{"formula": "SScSe3TlZn", "sg": "P1, no. 1", "xc": "r2SCAN meta-GGA", "static dielectric constant": 12.0}